Calculated properties

Task: estimate the optB88-vdW//rev-vdW-DF2 result for loss of a C atom from CCCC* to give CCC* + C* on an Al-terminated θ-CuAl2(001) slab (remark: not checked against measurements; the surface itself rearranges).
Answer: ΔEr (each adsorbed species calculated separately) 0.01 eV

Task: estimate the ωB97M-V//r2SCAN+rVV10 result for the reaction Ru(EtCp)* + H2 → RuH* + EtCpH on amorphous SiO2 with 4.1 OH per nm², carrying the product of O-H* + Ru(EtCp)(dmpd) → O-Ru(EtCp)* + Hdmpd (1.45 nm² cell) (remark: not checked against measurements; one patch of a glass that a learned potential made; the precursor's own reaction is doubtful; the reference surface isn't in its lowest form; the reference surface relaxed to a lower form; the slab has a lower form).
Answer: ΔE, separated reactants → adsorbed products 0.16 eV

Task: estimate the r2SCAN+rVV10 result for the reaction [C6H17N2Si]* + Ru(cymene)(chd) → [C6H17N2Si]Ru(cymene)* + chd (Ru(cymene)(chd) = (1,3-cyclohexadiene)(p-cymene)ruthenium) at a full inhibitor layer of bis(dimethylamino)dimethylsilane (bound by SiMe2(NMe2)2 → SiC6H17N2* + ½ H2; 1.9 per nm²) on bare Ru(0001) (1.57 nm² cell) (remark: not checked against measurements).
Answer: ΔE_rxn (separated reactants → separated products) 2.69 eV

Task: estimate the PBE0-D3(BJ) on r2SCAN+rVV10 geometries result for the reaction Si-O + H2 → Si-H + H-O of one molecule with one Si-O bond in a-SiO2 (1 OH per 6 Si, Si36O75H6 supercell) (at one 1.61 Å bond picked as typical, with the attacked Si bonded to 4 O, and the leaving O to 2 Si at an angle of 134° to the bond) (remark: the same calculation in r2SCAN+rVV10 missed its lab check on reaction energies; the glass is a bond-switching model).
Answer: net reaction energy E_rxn (reference: molecule in vacuum and empty glass matrix, negative values favorable) 1.39 eV

Q: What does RPBE//r2SCAN+rVV10 give for the reaction N-H* + AlMe3 → N-AlMe2* + CH4 (first ligand exchange) on AlN(10-10), with one NH2 on each top Al and one H on each top N (0.93 nm² cell) (remark: not checked against measurements; other bonds change too)?
A: The ΔE_rxn from the separated reactants to the separated products is -0.65 eV and the reaction energy excluding product desorption (separated reactants to adsorbed products) is -0.27 eV.

Q: What does rev-vdW-DF2 give for cleavage of hydrogen from surface-bound CH2C, with CHC and H both staying adsorbed, on CoSi2(111) terminated by silicon (remark: not checked against measurements)?
A: The ΔEr (each adsorbed species calculated separately) is 0.11 eV.

Task: estimate the rev-vdW-DF2 result for the reaction Mo(NH2)Br4* → Mo(NH)Br4* + H* on Mo/N-terminated β-Mo2N(001) (remark: this method puts whole depositions too far uphill).
Answer: ΔEr (each adsorbed species calculated separately) -0.01 eV

Task: estimate the optB88-vdW//rev-vdW-DF2 result for the reaction SiH2OH* → SiHOH* + H* on Mo(111) (remark: not checked against measurements).
Answer: ΔEr (each adsorbed species calculated separately) -0.17 eV

Task: estimate the r2SCAN+rVV10 result for the reaction C2H2(g) → C2H2* (addition to dangling bonds; one C atom bonds to each site) at the two atoms of one dimer (bare Si and bare Si) on 2×1-reconstructed clean Si(001) (2.36 nm² cell) (remark: not checked against measurements).
Answer: E(product) − E(separated reactants) -3.03 eV

Q: What does r2SCAN+rVV10 give for the reaction C=C + H2O → C(OH)-CH of one molecule with one C=C bond in hydrogenated a-C containing 36 atom % H (C96H54 supercell) (at one 1.34 Å bond picked for a low transition state, with the attacked C bonded to 3 C, and the double bond's other C to 1 H and 2 C at angles of 116° and 128° to the bond) (remark: this method missed its lab check on reaction energies; the glass is a bond-switching model)?
A: The net reaction energy E_rxn (reference: molecule in vacuum and empty glass matrix, negative values favorable) is -0.58 eV.

Task: estimate the RPBE//rev-vdW-DF2 result for scission of CNH2* into CNH* and H* on the (100) face of the δ phase of Ni2Si terminated by Ni (axes b < a < c) (remark: not checked against measurements).
Answer: ΔEr (each adsorbed species calculated separately) -0.29 eV

Task: estimate the optB88-vdW//r2SCAN+rVV10 result for the reaction Si(OH)(OtBu)3 → Si(OH)(OtBu)2* + OtBu* (Si(OH)(OtBu)3 = tris(tert-butoxy)(hydroxy)silane) on bare W(110) (1.13 nm² cell) (remark: not checked against measurements).
Answer: adsorbed-product state energy with respect to the isolated reactants (with annealing of the surface) -2.87 eV

Task: estimate the r2SCAN+rVV10 result for the etch step *AlF + *F → AlF2(g) (the Al is an adatom, and takes F from the terrace) on Al(111) with 3.6×10¹⁴ F/cm² on its terrace (1.10 nm² cell) (remark: not checked against measurements; the open-shell product is less sure).
Answer: ΔE_rxn including desorption of the products 1.74 eV and E_des of the gaseous product 2.26 eV

Task: estimate the r2SCAN+rVV10//rev-vdW-DF2 result for the elementary step CF3C(O)CCOH* + * → CF3C(O)CCO* + H* on Ir(211) (remark: not checked against measurements).
Answer: ΔEr (each adsorbed species calculated separately) -0.51 eV

Q: What does r2SCAN+rVV10//rev-vdW-DF2 give for CH3CH2CH* dissociation to CH3CH2C* + H* on the Al3Sc(111) surface exposing both Al and Sc (remark: not checked against measurements)?
A: The ΔEr (each adsorbed species calculated separately) is 0.64 eV.

Task: estimate the rev-vdW-DF2//r2SCAN+rVV10 result for the reaction GeH2* → GeH* + H* (decomposition of an adsorbed fragment; the group's H moves to a surface Si atom that is two bonds from its site) bridging the two atoms of one dimer (Si and Si) on otherwise adsorbate-free Si0.5Ge0.5(001) 2×1 surface, epitaxially strained to Si (−2.0%) (2.36 nm² cell) (remark: not checked against measurements; one random arrangement of the alloy).
Answer: ΔE_rxn -0.21 eV and reaction energy for forming the product at the most favorable site found -0.31 eV

Task: estimate the rev-vdW-DF2//r2SCAN+rVV10 result for the reaction O-H* + HfI4 → O-HfI3* + HI at a full inhibitor layer of butylphosphonic acid (bound by BuPO3H2 + OH* → PC4H10O3* + H2O; 3.3 per nm²) on amorphous HfO2 with 6.7×10¹⁴ OH/cm² (1.19 nm² cell) (remark: not checked against measurements; one patch of a glass that a learned potential made).
Answer: ΔE_rxn (separated reactants → separated products) -0.37 eV

Task: estimate the RPBE//rev-vdW-DF2 result for Rh(CH2CHCH2)(CO)2_ad → Rh(CH2CHCH)(CO)2_ad + H_ad on RhSi(011) (MnP-type, Si-terminated, axes b < a < c) (remark: this method puts whole depositions too far uphill).
Answer: ΔEr (each adsorbed species calculated separately) -0.04 eV

Q: What does r2SCAN+rVV10 give for the reaction C3H9OSi* + H* → C3H10OSi at a full inhibitor layer of (dimethylamino)trimethylsilane (bound by SiMe3(NMe2) + H* → SiC3H9* + C2H7N; 3.4 per nm²) on amorphous InGaZnO4 with 6.9×10¹⁴ OH/cm² (1.16 nm² cell) (remark: this method missed its lab check on layers' densities and losses; one patch of a glass that a learned potential made; the slab has a lower form)?
A: The reaction energy to the adsorbed products is 1.40 eV, the reaction energy after desorption of the gaseous product is 2.88 eV and the by-product desorption energy is 1.48 eV.

Task: estimate the RPBE//rev-vdW-DF2 result for I elimination from adsorbed cyclo[CH(SiI)CHCHCHCH] to adsorbed cyclo[CH(Si)CHCHCHCH] plus adsorbed I on the Si-terminated Mo3Si(110) surface (remark: not checked against measurements).
Answer: ΔEr (each adsorbed species calculated separately) -0.36 eV

Q: What does RPBE//rev-vdW-DF2 give for the elementary step SiH2Cl2* + * → SiHCl2* + H* on Rh(211) (remark: not checked against measurements)?
A: The ΔEr (each adsorbed species calculated separately) is -1.71 eV.

Task: estimate the rev-vdW-DF2 result for MoO2Br(ads) → MoO2(ads) + Br(ads) on hexagonal MoSi2(10-11) (Si termination) (remark: this method puts whole depositions too far uphill; the surface itself rearranges).
Answer: ΔEr (each adsorbed species calculated separately) -0.10 eV

Task: estimate the r2SCAN+rVV10//rev-vdW-DF2 result for H2O(a) + Cl(a) → HCl(a) + OH(a) on Mo5Si3(110) (Si-terminated) (remark: not checked against measurements).
Answer: ΔEr (each adsorbed species calculated separately) 0.91 eV

Q: What does rev-vdW-DF2 give for the reaction CH3N(CH)CH2CN(CH)CH3* → CH3N(CH)CCH2* + CH3NCH* on Al/Co-terminated CoAl(110) (remark: not checked against measurements)?
A: The ΔEr (each adsorbed species calculated separately) is -1.02 eV.